Calculated properties

ScZrRuIr in F-43m, (110) surface, 9.1 Å film
functional: r2SCAN
mean NN distance: 2.716 Å
film thickness measured between the outermost atomic centers: 7.084 Å
shortest interatomic contact: 2.648 Å

Cs3RbCd2Pb2 in Pm, Sb substituting for Pb (8-fold site), 1 in 8
functional: HSE06
calculated largest eigenvalue gap in the neighborhood of the Fermi level: 0.430 eV
calculated HOMO-LUMO energy gap ΔEHL: 0.000 eV

ZrIrP (10-10) surface in P-62m, #189, 22.1 Å film
functional: HSE06
remark: doubtful: it includes the strain energy of another functional's geometry
γ_surf: 2.16 J/m^2

Ta3V2Pd in Cmmm, #65
functional: HSE06
remark: doubtful: it includes the strain energy of another functional's geometry
ΔEf: -0.15 eV atom⁻¹